Calculated properties

PBE predicts that the (112̄0) surface plane of trigonal Ge₅Si (P3m1, No. 156) (H-capped slab of thickness 8.1 Å) has an electron affinity (EA) of 3.49 eV.
r²SCAN gives the (0001) surface plane of quartz (silica) (P3₂21, No. 154) (t_film = 5.5 Å) an electron affinity (EA) of 4.59 eV. Experimentally, SiO2 (phase not stated) has an electron affinity of 0.9 eV.
LDA gives the (112̄0) surface plane of rhombohedral ordered PbS₀.₆Te₀.₄ (R3̄m, No. 166) (t_film = 8.6 Å) an electron affinity (EA) of 3.75 eV.
LDA gives the (010) surface plane of orthorhombic tantalum pentoxide (Ta₂O₅) (Cmmm, No. 65) (t_film = 19.3 Å) an electron affinity (EA) of 5.05 eV. In experiments on Ta2O5 (phase not stated), the electron affinity is 3.3 eV.
PBEsol gives the (110) surface plane of cubic boron arsenide (F4̄3m, No. 216) (t_film = 11.8 Å) an electron affinity (EA) of 5.05 eV.
MS2 gives the (010) surface plane of monoclinic B₄N₃P (Cm, No. 8) (t_film = 6.8 Å) an electron affinity (EA) of 3.28 eV.
PBEsol predicts that the (112̄0) surface plane of rhombohedral scandium aluminate (ScAlO₃) (R3c, No. 161) (t_film = 7.7 Å) has an electron affinity (EA) of 2.95 eV.
PBE predicts that the (001) surface plane of galena (lead sulfide) (t_film = 8.9 Å) has an electron affinity (EA) of 3.42 eV. Measurements on PbS (Fm-3m) find an electron affinity of 4.6 eV (300 K).
PBEsol gives the (11-20) surface of HgZnSSe (P3m1) (6.0 Å film) an electron affinity (EA) of 4.17 eV.
PBE predicts that a (110)-oriented film of lithium tetrafluoroaluminate (LiAlF₄) (thickness ~9 Å, H replacing the outermost F atoms) has an electron affinity (EA) of 1.88 eV.
WC gives the (110) surface plane of zinc-blende tin carbide (H-capped slab of thickness 9.0 Å) an electron affinity (EA) of 2.72 eV.
HSE06 predicts that the (112̄0) surface plane of delafossite CuYO₂ (R3̄m, No. 166) (t_film = 7.0 Å) has an electron affinity (EA) of 1.54 eV.
HSE06@PBE predicts that the (112̄0) surface plane of trigonal lanthanum yttrium oxide (LaYO₃) (P3m1, No. 156) (t_film = 3.8 Å) has an electron affinity (EA) of 1.28 eV.
LDA gives a 2D form of rhombohedral scandium(III) telluride (Sc₂Te₃) (R3̄m, No. 166) (3 layers thick) an electron affinity (EA) of 5.16 eV.
r²SCAN gives the (010) surface plane of monoclinic aluminum gallium arsenide (AlGa₅As₆) (Cm, No. 8) (t_film = 12.2 Å) an electron affinity (EA) of 4.02 eV.
HSE06 gives the (110) surface plane of cubic magnesium telluride (MgTe) (F4̄3m, No. 216) (t_film = 16.1 Å) an electron affinity (EA) of 3.17 eV.
HSE06@PBE gives the (001) surface plane of monoclinic lutetium niobate (LuNbO₄) (P2/c, No. 13) (t_film = 5.2 Å) an electron affinity (EA) of 2.59 eV.
r²SCAN predicts that the (100) surface plane of tetragonal beryllium cadmium tin phosphide (BeCdSn₂P₄) (I4̄, No. 82) (t_film = 5.7 Å) has an electron affinity (EA) of 3.63 eV.
PBE0@PBE predicts that the (001) surface of ZrSnO4 (I41/amd) (3.4 Å film) has an electron affinity (EA) of 5.05 eV.
PBEsol predicts that the (100) surface plane of tetragonal ordered GaP₀.₅As₀.₅ (P4̄m2, No. 115) (t_film = 17.7 Å) has an electron affinity (EA) of 4.22 eV.
r²SCAN predicts that the (110) surface plane of cubic cadmium oxide (CdO) (F4̄3m, No. 216) (t_film = 7.2 Å) has an electron affinity (EA) of 4.97 eV.
LAK gives the (100) surface plane of orthorhombic niobium vanadium oxide (NbVO₅) (Pmn2₁, No. 31) (t_film = 7.4 Å) an electron affinity (EA) of 4.87 eV.
LDA predicts that a sheet of Bi2Sb2Se3TeS2 (Pm) (2 layers) (remark: doubtful) has an electron affinity (EA) of 5.35 eV.
HSE06@PBE gives the (001) surface plane of monoclinic silver carbonate (Ag₂CO₃) (P2₁/m, No. 11) (t_film = 9.8 Å) an electron affinity (EA) of 4.89 eV.